Simulation summary

## Cu3 Sn1, (001) thin film, about 10 Å thick, with Al for the outermost Sn
HSE06 hybrid DFT results
remark: doubtful
D(E) averaged from about 0.2 eV below to about 0.2 eV above EF: 0.255 states/eV per atom

## trigonal Bi5 Ge1 Pt3 (space group #157)
AM05 results
remark: doubtful
D(E) averaged from about 0.2 eV below to about 0.2 eV above EF: 0.479 states/eV per atom

## orthorhombic La2 Ni3 (space group #64), (110)-oriented surface, 8.8 Å film
GGA-PBEsol results
D(E) averaged from about 0.2 eV below to about 0.2 eV above EF: 0.991 states/eV per atom

## monoclinic cerium niobate (space group #15), (010)-oriented surface, 5.6 Å film
PBEsol+SOC results
D(E) averaged from about 0.2 eV below to about 0.2 eV above EF: 1.395 states/eV per atom
maximum local spin moment: 0.878 μB

## tetragonal Au1 Hf2 Ta1 (space group #123), (110)-oriented surface, 4.7 Å film
SG4 results
D(E) averaged from about 0.2 eV below to about 0.2 eV above EF: 1.243 states/eV per atom

## monoclinic Hf2 Ru1 Si2 (space group #12)
optB88-vdW results
D(E) averaged from about 0.2 eV below to about 0.2 eV above EF: 0.432 states/eV per atom

## MgY2Sc (space group P4mm), (110) surface, 12.4 Å film
GGA-PBEsol results
D(E) averaged from about 0.2 eV below to about 0.2 eV above EF: 1.629 states/eV per atom

## Ta2 W3, (001) thin film, about 8 Å thick ({100} on the underlying cubic axes)
GGA-PBEsol results
D(E) averaged from about 0.2 eV below to about 0.2 eV above EF: 1.369 states/eV per atom

## tetragonal Ni1 Pt2 (space group #139), (100)-oriented surface, 4.1 Å film
GGA-PBEsol results
D(E) averaged from about 0.2 eV below to about 0.2 eV above EF: 1.829 states/eV per atom
near-EF spin polarization: -52.20 %
maximum local spin moment: 1.007 μB

## tetragonal Ag1 Cu9 (space group #123), (110)-oriented surface, 7.3 Å film
HSE06 hybrid DFT results
D(E) averaged from about 0.2 eV below to about 0.2 eV above EF: 0.269 states/eV per atom

## rhombohedral Co4 Cu1 (space group #166)
GGA-PBEsol results
D(E) averaged from about 0.2 eV below to about 0.2 eV above EF: 0.914 states/eV per atom
near-EF spin polarization: -64.61 %
isotropic shear modulus μ (Hill approximation): 103.6 GPa
VRH-averaged elastic modulus E: 269.1 GPa
elastic tensor component C11: 408.7 GPa
elastic tensor component C12: 160.9 GPa

## IrRh2Pt (space group R-3m), (11-20) surface, 6.8 Å film
HSE06 hybrid DFT results
D(E) averaged from about 0.2 eV below to about 0.2 eV above EF: 0.772 states/eV per atom

## cubic Mn2 Si1 W1 (space group #225)
HSE06 hybrid DFT results
remark: doubtful
D(E) averaged from about 0.2 eV below to about 0.2 eV above EF: 0.101 states/eV per atom

## Fe6AlSi5 (space group Immm), (001) surface, 5.8 Å film
r2SCAN meta-GGA results
D(E) averaged from about 0.2 eV below to about 0.2 eV above EF: 0.722 states/eV per atom
near-EF spin polarization: -62.74 %
maximum local spin moment: 2.125 μB

## Co5 Cu1 Pt6, (010) thin film, about 11 Å thick ({110} on the underlying tetragonal axes), with Ir for the outermost Co
GGA-PBEsol results
D(E) averaged from about 0.2 eV below to about 0.2 eV above EF: 1.269 states/eV per atom
near-EF spin polarization: -11.78 %
maximum local spin moment: 1.886 μB

## ZrPt4Pd (space group Cmcm), (010) surface, 5.9 Å film
GGA-PBEsol results
D(E) averaged from about 0.2 eV below to about 0.2 eV above EF: 0.805 states/eV per atom